Sc5Sb4Bi [Immm]; DFT-PBEsol; bulk modulus K: 71 GPa
Pt3Ni2CuAl6 [Cmmm], Al_Ni^0, 24-atom supercell, elemental reference states; DFT (r2SCAN); defect formation energy: 1.37 eV
ZrPd7As2 [I4/mmm]; DFT (r2SCAN); ΔEf: -0.57 eV per atom
FeSi2 (001) [P4/mmm], 15.3 Å thin film; r2SCAN+rVV10; surface energy γ: 2.53 J/m2
Ag2Al (010) [P21/m], 8.9 Å thin film; EAM (force field); surface energy γ: 1.11 J/m2
CsNa2CuS2 [I4/mmm]; DFT-PBEsol; hole effective mass mh* harmonically averaged over directions: 1.673 m_0
V4Mo5 (110) [I4/mmm], 12.9 Å thin film; vdW-DF-cx; density of states within about 0.2 eV of the Fermi energy: 0.781 states/eV per atom
Fe4RhPd4 [I4/mmm], Rh_Pd^0, 27 atoms per supercell; DFT (r2SCAN); density of states within about 0.4 eV of the Fermi energy: 0.697 states/eV per atom; spin polarization near EF: -55.28 %; total spin moment ms of the cell: 45.89 μB; max. atomic spin moment ms: 3.333 μB
VPt3S2Se6 [Pm]; rVV10; density of states within about 0.4 eV of the Fermi energy: 0.408 states/eV per atom; spin polarization near EF: 52.10 %; max. atomic spin moment ms: 1.344 μB
V4C2PS (11-20) [P-6m2], 7.6 Å thin film; DFT (LDA); workfunction: 5.30 eV
In7PAsSb5 [P1], V_Sb^0 (site 3 of 5), 28 atoms per supercell; DFT-PBEsol; calculated E_gap (HOMO-LUMO): 0.000 eV
Mg9LaY2 [C2/m], V_Mg^0 (site 2 of 3), 36-atom supercell, elemental reference states; DFT (r2SCAN); defect formation energy: 0.99 eV
monoclinic fergusonite LuNbO4, Mn_Nb, doped with 25% manganese; BLYP+U; total spin moment ms of the cell: 1.999 μB; max. atomic spin moment ms: 1.990 μB
Rh2B (001) [Pnnm], 9.4 Å thin film; hybrid DFT (HSE06); calculated VBM–CBM gap: 0.00 eV
Sc4AgIn2Ga (10-10) [R-3m], 7.0 Å thin film; DFT (r2SCAN); surface energy γ: 1.26 J/m2
Zr2V3Al [R-3m], Zn_Al, sublattice concentration 1/4; DFT (r2SCAN); density of states within about 0.4 eV of the Fermi energy: 1.435 states/eV per atom
LaAg6Al2 [P4/mmm], Ge substituting for Al, 1 in 8; PET-OMat-S (machine-learned potential); substitution energy: -0.37 eV
ScHfPd6 [P4/mmm], Cu_Pd (next to 8 Pd and 4 Sc), sublattice concentration 1/24; hybrid DFT (HSE06) (remark: doubtful); density of states within about 0.4 eV of the Fermi energy: 0.131 states/eV per atom
VCrIr6 [P-6m2], Co_Ir (site 2 of 2), sublattice concentration 1/18; DFT-PBEsol; density of states within about 0.4 eV of the Fermi energy: 0.667 states/eV per atom
CaMg3Mo4O16 [C2]; TM (remark: doubtful); hole effective mass mh* harmonically averaged over directions: 2.839 m_0
La6ZnIn (100) [I4/mmm], 5.3 Å thin film; DFT (r2SCAN); density of states within about 0.2 eV of the Fermi energy: 1.425 states/eV per atom
2H delafossite CuAlO2, Ga_Cu, sublattice concentration 1/8; DD-PBE0 (remark: doubtful); calculated largest eigenvalue gap in the neighborhood of the Fermi level: 0.949 eV; calculated E_gap (HOMO-LUMO): 0.949 eV
FrCdP [P4/nmm]; DFT-PBEsol; atomic volume: 30.0 Å^3/atom
Ti2MnS6 [C2/m]; rVV10; ΔEf: -1.18 eV per atom
HfZr2Ti2N5 [Immm]; DFT-PBEsol; elastic-constant Debye temperature TD: 687.1 K
Ca4ZnO5 (100) [I4], 11.0 Å thin film; MS1 (remark: doubtful: it includes the strain energy of another functional's geometry); surface energy γ: 0.90 J/m2
Ni2GaGe2 [Pmmn], (100) surface, 4.0 Å film; DFT (r2SCAN); surface energy γ: 0.99 J/m2
ordered Sr0.25Ca0.75Cu (11-20) [P3m1], 6.2 Å thin film; hybrid DFT (HSE06) (remark: doubtful); density of states within about 0.2 eV of the Fermi energy: 0.547 states/eV per atom
KAgRuCl6 [P312], Ag_i^0, 27 atoms per supercell; DFT (LDA); calculated largest eigenvalue gap in the neighborhood of the Fermi level: 1.354 eV; calculated E_gap (HOMO-LUMO): 0.000 eV
InGa2AlSe6 [C2/c], (001) surface, 13.0 Å film; hybrid DFT (HSE06); electron affinity: 4.69 eV
Ta4Pt4Si3Ge [Cm]; DFT (r2SCAN); bulk modulus K: 205 GPa
TiMo2, film, in (110) orientation,, ca. 11 Å thick; DFT-PBEsol; unit-cell parameter a: 4.403 angstrom; cell parameter along the b axis: 9.484 angstrom; nearest-neighbor distance averaged over all atoms: 2.624 angstrom; separation of the outermost nuclei along the surface normal: 8.670 angstrom